Simulation summary

Formula, System, Functional, Remark, min. principal electrode strain for lattice matching to the film (tensile > 0) [%], Highest eigenvalue of the in-plane strain tensor of the electrode matched to the film (tension positive) [%]
short-circuited VN(111)/Al0.86Sc0.14N(0001)/VN(111) capacitor with a wurtzite film and V-terminated electrodes, "8-cation-layer film, minority cations ordered in zigzag chains, NaCl-type VN electrodes strained to the film's lattice, monodomain, sharp interfaces", r2SCAN+rVV10, not checked against measurements, -3.7, -3.4
a shorted capacitor of wurtzite ZnO (0001) between MoSi2(110) electrodes, "8 cation planes thick, tetragonal MoSi2 strained to fit the film, abrupt single-domain model", r2SCAN+rVV10, not checked against measurements, -5.6, -5.3
short-circuited Ni(001)/Hf0.5Zr0.5O2(100)/Ni(001) capacitor with a tetragonal (P42/nmc) film, "8 cation planes thick, ordered alloy, clamped to the polar phase's lattice, pseudocubic indices, fourfold axis in the plane along the polar phase's long axis, fcc Ni strained to fit the film, abrupt single-domain model", r2SCAN+rVV10, not checked against measurements, -3.2, 0.8
short-circuited capacitor of (001)-oriented monoclinic HfO2 (space group P21/c) with (0001)-oriented ruthenium electrodes, "8 cation planes thick, clamped to the polar phase's lattice, twofold axis a along the polar phase's long axis, hcp Ru strained to fit the film, abrupt single-domain model", r2SCAN+rVV10, not checked against measurements, -6.4, 2.2
a shorted capacitor of wurtzite ZnO (0001) between Re(0001) electrodes, "8 cation planes thick, hcp Re strained to fit the film, single domain", r2SCAN+rVV10, not checked against measurements, 1.4, 1.4